First-principles data

MgRh$_2$Ir$_2$Be$_2$ (I4/mmm) by r2SCAN meta-GGA → enthalpy of formation -0.38 eV atom⁻¹
KSc$_2$F$_7$ (1 1 0) (Cmmm), alternative termination by r2SCAN meta-GGA (remark: perhaps lowered by a distortion) → surface formation energy 1.30 J m⁻²
AlSb on Ga2AsSb at +0% strain, cation first by DFT (PBEsol) → absolute value of the barrier strain 4.42 %
Ca$_4$Cu$_2$ZnSi$_3$ (P2$_1$/m) by r2SCAN meta-GGA → enthalpy of formation -0.44 eV atom⁻¹
Nb$_5$Si$_3$ (pentaniobium trisilicide) (I4/mcm), (1 1 0) surface by DFT (PBE) → surface formation energy 2.50 J m⁻²
NaLa (P$\bar{3}$m1) by r2SCAN meta-GGA → net magnetization 0.00 Bohr magnetons per atom
NiGeTe (1 0 0) (P2$_1$/c) by learned potential, on a structure that it relaxed and DFT didn't → E$_{ads}$(H) (MLIP relaxation and energy) 0.04 eV, energy of adsorption of CO from a machine-learning force field (MLFF) at the MLFF-relaxed geometry -0.60 eV, ΔE_H* − ΔE_CO* (ML potential, structure optimized with the same potential) 0.64 eV
Ra$_2$Ca$_2$Bi$_2$O (Imm2) by HSE06 hybrid DFT → theoretical minimum vertical gap between the valence and conduction bands 0.84 eV